Computed values

formula	space group	system	theory	V/N [Å3/atom]
SnSi7	I-42m	-	MS2	21.5
rhombohedral ordered Mg0.8Zn0.2O	R-3m, No. 166	(0001) plane strained biaxially by -0.8%	DFT-r2SCAN	9.2